r²SCAN+rVV10 predicts that Ni<sub>2</sub>Sb<sub>2</sub>Te<sub>5</sub> (No. 166) has a ΔH<sub>f</sub> of -0.14 eV per atom.

r²SCAN+U gives the iron scandium oxide FeSc<sub>3</sub>O<sub>6</sub> (No. 2) a ΔH<sub>f</sub> of -3.36 eV per atom.

HSE06 predicts that Li<sub>2</sub>Sc<sub>3</sub>Cr<sub>3</sub>O<sub>6</sub>(CO<sub>3</sub>)<sub>4</sub> (No. 2) has a ΔH<sub>f</sub> of -2.33 eV per atom.

r²SCAN+rVV10 gives PtSi<sub>2</sub>As<sub>4</sub> (No. 14) a ΔH<sub>f</sub> of -0.18 eV per atom.

r²SCAN+U gives the lithium molybdenum oxide LiMo<sub>2</sub>O<sub>4</sub> (No. 74) a ΔH<sub>f</sub> of -2.02 eV per atom.

PBEsol gives ordered ScVSn<sub>0.5</sub>Ge<sub>0.5</sub> (No. 107) a ΔH<sub>f</sub> of -0.46 eV per atom.

r²SCAN+U gives the copper cobalt oxide CuCo<sub>2</sub>O<sub>4</sub> (No. 2) a ΔH<sub>f</sub> of -1.02 eV per atom.

r²SCAN gives ZnTa2N4 (Ima2) a ΔH<sub>f</sub> of -1.00 eV per atom.

r²SCAN predicts that B2O3 (Pbcn) has a ΔH<sub>f</sub> of -2.52 eV per atom. Experiment gives B2O3 (hexagonal, P3121) a formation enthalpy of -1273.5 kJ/mol (298 K).

r²SCAN+rVV10 gives MnSi<sub>2</sub>Bi (No. 129) a ΔH<sub>f</sub> of -0.03 eV per atom.

r²SCAN+rVV10 predicts that Zn<sub>3</sub>Sb<sub>2</sub>As<sub>4</sub> (No. 98) has a ΔH<sub>f</sub> of -0.06 eV per atom.

r²SCAN+U predicts that the lithium chromium technetium oxide LiCrTc<sub>2</sub>O<sub>6</sub> (No. 146) has a ΔH<sub>f</sub> of -1.97 eV per atom.

LAK gives the sodium calcium phosphide NaCaP (No. 189) a ΔH<sub>f</sub> of -0.85 eV per atom.

r²SCAN+rVV10 predicts that the barium aluminum selenide Ba<sub>2</sub>Al<sub>2</sub>Se<sub>5</sub> (No. 61) has a ΔH<sub>f</sub> of -1.72 eV per atom.

r²SCAN predicts that HfSi6 (Immm) has a ΔH<sub>f</sub> of 0.08 eV per atom.

r²SCAN predicts that the zirconium ruthenium oxide ZrRu<sub>2</sub>O<sub>5</sub> (No. 31) has a ΔH<sub>f</sub> of -1.98 eV per atom.

r²SCAN gives the yttrium silicide Y<sub>2</sub>Si (No. 162) a ΔH<sub>f</sub> of -0.63 eV per atom.

r²SCAN gives Fe2Ga3Al5 (Cm) a ΔH<sub>f</sub> of -0.11 eV per atom.

r²SCAN predicts that the zinc beryllium oxide Zn<sub>3</sub>Be<sub>2</sub>O<sub>5</sub> (No. 143) has a ΔH<sub>f</sub> of -2.12 eV per atom.

r²SCAN gives K<sub>7</sub>Ti<sub>7</sub>SbTe<sub>13</sub> (No. 1) a ΔH<sub>f</sub> of -0.99 eV per atom.

r²SCAN predicts that the strontium zinc molybdenum nitride SrZn<sub>2</sub>MoN<sub>4</sub> (No. 121) has a ΔH<sub>f</sub> of -0.57 eV per atom.

r²SCAN+rVV10 predicts that the Sc-Ni-Ag-Bi compound ScNiAg<sub>3</sub>Bi<sub>3</sub> (No. 156) has a ΔH<sub>f</sub> of -0.22 eV per atom.

r²SCAN+rVV10 predicts that SbSiTe4 (P-1, no. 2) has a ΔH<sub>f</sub> of -0.10 eV per atom.

r²SCAN+rVV10 gives Mn3CP (Cmcm) a ΔH<sub>f</sub> of -0.34 eV per atom.

HSE06 gives Pb2ScOsO6 (C2/m) a ΔH<sub>f</sub> of -1.70 eV per atom.

r²SCAN predicts that the zirconium germanide ZrGe<sub>2</sub> (No. 63) has a ΔH<sub>f</sub> of -0.62 eV per atom.

r²SCAN gives ScMgNi5 (P3m1) a ΔH<sub>f</sub> of -0.32 eV per atom.

r²SCAN predicts that the zinc platinum oxide ZnPtO<sub>2</sub> (No. 131) has a ΔH<sub>f</sub> of -0.87 eV per atom.

PBEsol gives La3Re3O11 (Pn-3) a ΔH<sub>f</sub> of -2.49 eV per atom.

r²SCAN+U+rVV10 gives the iron zirconium fluoride FeZrF<sub>7</sub> (No. 12) a ΔH<sub>f</sub> of -3.40 eV per atom.

r²SCAN+U gives the yttrium platinum chromium oxide YPtCrO<sub>5</sub> (No. 14) a ΔH<sub>f</sub> of -2.17 eV per atom.

r²SCAN predicts that Al6O8(O2) (C2/m) has a ΔH<sub>f</sub> of -2.86 eV per atom.